{"compound": "monoclinic HfO2", "space_group": "P21/c", "system": "S on O's site next to S on O's site, charge -1, spin 1/2, on the O site with 3 Hf at a mean 2.08 Å and the O site with 3 Hf at a mean 2.08 Å, about C1 symmetry, nucleus: O with 3 Hf at 2.00 to 2.13 Å, 3.28 Å from the atom with the most spin", "method": "r2SCAN on HSE06 geometries", "¹⁷O nuclear quadrupole coupling e²Qq/h [MHz]": 0.85, "integrated spin magnetization in the atom's Voronoi volume [electrons]": 0.067}
{"compound": "ZrCpCl3 adsorbed on Si-terminated ZrSi2(021) (axes c < a < b)", "method": "rev-vdW-DF2", "remark": "this method missed its lab check on binding energies", "adsorption free energy in the harmonic approximation at 200 °C and 10 Pa [eV]": -0.11, "adsorption free energy in the harmonic approximation at 300 °C and 10 Pa [eV]": 0.18, "adsorption free energy in the harmonic approximation at 400 °C and 10 Pa [eV]": 0.46}
{"compound": "solid Cu4(C6H6F9O3P)4(O2CCF3)4 (C6H6F9O3P has SMILES FC(F)(F)COP(OCC(F)(F)F)OCC(F)(F)F)", "system": "molecular crystal, space group C2/c, 2 formula units per primitive cell, an ordered model of a disordered crystal", "method": "rev-vdW-DF2", "average Cu–O bond length [angstrom]": 2.075, "average Cu–P bond length [angstrom]": 2.108, "shortest intermolecular d(F···H) [angstrom]": 2.46, "shortest intermolecular d(O···H) [angstrom]": 2.58, "shortest intermolecular fluorine–fluorine contact distance [angstrom]": 2.87}
{"compound": "amorphous indium-gallium oxide (1:1 In:Ga)", "system": "O atom (bonded to 1 In and 2 Ga; 2.73 Å from the defect) at an O vacancy (charge 0; the missing O was bonded to 3 In and 1 Ga; nearest metals In at 1.7 Å, Ga at 1.8 Å, In at 2.2 Å, In at 2.6 Å and Ga at 3.0 Å)", "method": "LAK on r2SCAN geometries", "remark": "such values missed their lab check; a learned potential made the glass", "¹⁷O C_Q [MHz]": 5.52}
{"compound": "clean iridium (111) surface", "system": "ordered monolayer of the phosphonic acid C11H26NO3P (R-PO(OH)2 → RPO3H* + ½ H2, R = 11-aminoundecyl), 4.49 molecules per nm², 2 per cell", "method": "r2SCAN+rVV10 on rev-vdW-DF2 geometries", "remark": "not checked against measurements; a thicker slab probably binds a little more strongly", "per-molecule reaction energy ΔE_r (from the uncoated surface and gaseous reactant, ΔE_r < 0 favorable) [eV]": -2.45}
{"compound": "shorted capacitor of polar (Pca21) Hf0.5Zr0.5O2 (001) on Ti-ended TiN(111) and under Mo(110)", "system": "8 cation planes thick, ordered alloy, rock-salt TiN and bcc Mo strained to fit the film, abrupt single-domain model, polarization counted from cubic fluorite, polarized away from the top interface, planes counted from the interface that the polarization points away from", "method": "r2SCAN+rVV10", "remark": "not checked against measurements; the film became distorted at an interface", "out-of-plane polar cation–anion displacement δ_z in cation plane 2 [angstrom]": 0.22, "out-of-plane polar cation–anion displacement δ_z in cation plane 3 [angstrom]": 0.24, "out-of-plane polar cation–anion displacement δ_z in cation plane 4 [angstrom]": 0.24, "out-of-plane polar cation–anion displacement δ_z in cation plane 5 [angstrom]": 0.24, "out-of-plane polar cation–anion displacement δ_z in cation plane 6 [angstrom]": 0.24, "out-of-plane polar cation–anion displacement δ_z in cation plane 7 [angstrom]": 0.16}
{"compound": "Si(001)-2×1 surface without adsorbates", "system": "band of the bend of SiH bonded to two Cl and Si (the higher in wavenumber of 2 such; one mode per cell) at the reacting site after the step SiH2Cl2(g) → SiHCl2* + H* (at the two atoms of one dimer (bare Si and bare Si)), 2.4 nm² cell", "method": "rev-vdW-DF2", "remark": "not checked against measurements; the product may have lower forms", "per-cell infrared absorption intensity for light polarized normal to the surface [km/mol]": 0.0}
{"compound": "loss of one H atom from adsorbed CH3CH2I to the Mo(110) surface, leaving CH2CH2I* and H*, at a N(CH3)2 precoverage of 4.5 per nm²", "system": "1.12 nm² cell", "method": "harmonic transition-state theory on optB88-vdW//rev-vdW-DF2", "remark": "the same calculation in rev-vdW-DF2 missed its lab check on clean surfaces' barriers; the layer rearranges into a higher form than its reference, and a lower one may exist; a lower path, on which other bonds change too, may exist; may be too fast, as any rise to the separated fragments isn't counted; a reactant or product has no intact minimum", "log₁₀ of the reaction probability per gas-surface collision at 300 °C, without blocking by the layer": -5.9}
{"compound": "lone Sb adatom on TiN(111) with O filling all the sites that the next N layer would occupy", "system": "unreacted with the surface", "method": "GGA-PBEsol", "remark": "the same calculation in r2SCAN+rVV10 missed its lab check; an idealized termination", "binding energy relative to the free atom (positive = bound) [eV]": 1.04}
{"compound": "SiH3Cl(ads) → SiH2Cl(ads) + H(ads) on Si-terminated tetragonal MoSi2(112), PF3-precovered at 4.0 nm⁻²", "system": "1.24 nm² cell", "method": "rev-vdW-DF2", "remark": "this method missed its lab check on clean surfaces' barriers; the layer has a lower arrangement that the search missed; the search may have missed a lower arrangement of the layer", "apparent activation barrier, referenced to the gas-phase reactant [eV]": 0.08, "coverage-induced shift of the transition-state energy from its clean-surface value, both relative to the gas phase [eV]": 0.09}
{"compound": "the gas-phase dissociative ionization e⁻ + PMe2(NEtMe) → PMe(NEtMe) + CH3⁺ + 2 e⁻", "method": "PBE0-D3(BJ)//ωB97X-D3(BJ)", "remark": "not checked against measurements", "thermochemical threshold E_th(0 K) [eV]": 12.85}
{"compound": "gaseous Si(NMe2)(OMe)2", "system": "name: (dimethylamido)dimethoxosilicon", "method": "G0W0@ωB97X-D3(BJ)//ωB97X-D3(BJ)", "remark": "not checked against measurements", "E_B of occupied level 1 (numbered from the HOMO, degenerate levels grouped) [eV]": 7.5, "E_B of occupied level 2 (numbered from the HOMO, degenerate levels grouped) [eV]": 8.9, "E_B of occupied level 3 (numbered from the HOMO, degenerate levels grouped) [eV]": 9.5, "E_B of occupied level 4 (numbered from the HOMO, degenerate levels grouped) [eV]": 10.8, "E_B of occupied level 5 (numbered from the HOMO, degenerate levels grouped) [eV]": 11.1, "E_B of occupied level 6 (numbered from the HOMO, degenerate levels grouped) [eV]": 11.6}
{"compound": "zinc-blende SiGe", "system": "Cd_Si defect, an ordered alloy, charge 0, spin 1, about C3v symmetry", "method": "HSE", "remark": "the ground state is unsure; probably depends on the cell's size", "summed spin population Σρ(Cd) [electrons]": 0.20, "summed spin population Σρ(Ge) [electrons]": 1.24, "summed spin population Σρ(Si) [electrons]": 0.56}
{"compound": "O-site Cl dopant in amorphous InGaZnO (In/Ga/Zn = 2/1/2)", "system": "mean over sites", "method": "HSE06 + transition-state theory with r2SCAN prefactors", "remark": "a learned potential made the glass; not checked against measurements; a lower hop is often missed; one hop doesn't show how mobile it is", "log₁₀(k/s⁻¹) for the lowest-barrier Cl hop to another site, q = +1, 100 °C": -6.1, "log₁₀(k/s⁻¹) for the lowest-barrier Cl hop to another site, q = +1, 250 °C": -0.8, "log₁₀(k/s⁻¹) for the lowest-barrier Cl hop to another site, q = +1, 400 °C": 2.1}
{"compound": "m-zirconia", "system": "Ru_Zr defect, charge 0, spin 1, about C1 symmetry, nucleus: Zr with 7 O at 2.05 to 2.26 Å, 3.17 Å from the atom with the most spin", "method": "DD-PBE0 on HSE06 geometries", "integrated spin magnetization in the atom's Voronoi volume [electrons]": 0.002}
{"compound": "c-boron nitride", "system": "Mg_B defect, in its lowest form at each charge", "method": "HSE", "remark": "not checked against measurements", "ΔE_f (q = 0) at a hydrostatic volume change ΔV/V_0 = -1.5% [meV]": 379, "ΔE_f (q = 0) at a hydrostatic volume change ΔV/V_0 = +1.5% [meV]": -372, "change in defect formation energy at -2% biaxial strain in the (001) plane, most favorable orientation, charge state 0 [meV]": 744, "change in defect formation energy at +2% biaxial strain in the (001) plane, most favorable orientation, charge state 0 [meV]": -810, "formation enthalpy change of the defect in charge state 0 with uniaxial loading along [110] to -1% strain, preferred orientation [meV]": 170, "formation enthalpy change of the defect in charge state 0 with uniaxial loading along [110] to +1% strain, preferred orientation [meV]": -217}
{"compound": "a shorted capacitor of wurtzite Ga0.67Sc0.33N (0001) between Hf(0001) electrodes", "system": "8 cation planes thick, ordered alloy with zigzag chains of the rarer cation, hcp Hf strained to fit the film, single domain, planes counted from the interface that the polarization points away from", "method": "r2SCAN+rVV10", "remark": "not checked against measurements; an interface reacted", "mean QTAIM charge of the cations in cation plane 7 [e]": 1.25, "mean QTAIM charge of the cations in cation plane 8 [e]": -0.31}
{"compound": "α-cristobalite SiO2(101) surface with 4.9 single silanol groups per nm²", "system": "band of the Hf-O stretch of O bonded to C and Hf (mixed with the bend of OH bonded to Hf and Si; one mode per cell) at the reacting site after the step O-HfCl3* + MeOH → O-HfCl2(OMe)* + HCl (earlier: HfCl4 binds at O-H and loses Cl as HCl), 1.6 nm² cell", "method": "rev-vdW-DF2", "remark": "the product may have lower forms", "average length of the bonds undergoing the stretching vibration [angstrom]": 1.944}
{"compound": "OH-terminated α-Al2O3(0001) with 15.3 bridging OH nm⁻²", "system": "those unreacted O-H bonds that were held in place (15 per cell) around the step O-H* + MoCl5 → O-MoCl4* + HCl, 1.4 nm² cell", "method": "finite-field PBEsol", "remark": "not checked against measurements; the product may have lower forms; each bond is taken as a local mode", "summed IR stretch intensity (after the step, E ⊥ surface) [km/mol]": 124}
{"compound": "amorphous Ga-Zn oxide (Ga:Zn = 1:2)", "system": "Zn atom (bonded to 4 O; 3.36 Å from the defect) at an O vacancy (charge 0; the missing O was bonded to 1 Ga and 2 Zn; nearest metals Zn at 1.3 Å, Ga at 1.6 Å, Zn at 1.7 Å, Zn at 3.4 Å and Ga at 3.5 Å)", "method": "LAK on r2SCAN geometries", "remark": "such values missed their lab check; a learned potential made the glass", "electric quadrupole interaction constant C_Q(⁶⁷Zn) [MHz]": 28.2}
{"compound": "the reactant complex of the gas-phase protolysis Nb((CH3)3CN)(N(CH3)2)3 + (CH3)3CNH2 → Nb((CH3)3CNH)((CH3)3CN)(N(CH3)2)2 + HN(CH3)2", "system": "singlet", "method": "PW6B95-D3(BJ)//ωB97X-D3(BJ)", "remark": "not checked against measurements", "enthalpy change from the free reactants at 298 K [kJ/mol]": -33.6}
{"compound": "HZO (HfZrO4)", "space_group": "Pc, #7", "system": "Ge_Hf defect, net spin 1 μB at charge +1 and 0 μB at charge 0", "method": "r²SCAN", "remark": "such energies were too low in their lab check", "vertical luminescence energy for conduction-band electron capture, initial defect charge +1 [eV]": 3.22}
{"compound": "beta-silicon nitride", "system": "(Al_Si–Si_N) defect complex, on the N site with 3 Si neighbours at a mean 1.73 Å, net spin 1 μB at charge +1 and 0 μB at charge 0", "method": "HISS", "remark": "one charge is never the lowest (negative U); the pair isn't bound at some charges; such values missed their lab check", "PL FWHM (0 K, electron capture, initial charge +1) [eV]": 0.63, "photoluminescence linewidth at 0 K for recombination of a valence-band hole with the defect in charge state 0 [eV]": 0.57}
{"compound": "amorphous gallium-zinc oxide (1:5 Ga:Zn)", "system": "Zn atom (bonded to 4 O; 3.22 Å from the defect) at an O vacancy (charge 0; the missing O was bonded to 1 Ga and 2 Zn; nearest metals Zn at 1.6 Å, Zn at 1.6 Å, Ga at 2.4 Å, Zn at 2.7 Å and Zn at 2.8 Å)", "method": "HSE06 on r2SCAN geometries", "remark": "such values missed their lab check; a learned potential made the glass; the sign means little, as η is near 1", "electric quadrupole interaction constant C_Q(⁶⁷Zn) [MHz]": 8.9}